- SrPdCu2 (R-3m), keeping the SrAgCu2 lattice: DFT-PBEsol mean Fermi velocity 6.602 10⁵ m/s, Drude plasma energy (mean over directions) 5.490 eV, Drude plasma energy (in the basal plane) 6.189 eV, Drude plasma energy (along c) 3.715 eV, resistivity times mean free path, ρλ (mean over directions) 12.74 10⁻¹⁶ Ω m², resistivity times mean free path, ρλ (in the basal plane) 10.10 10⁻¹⁶ Ω m²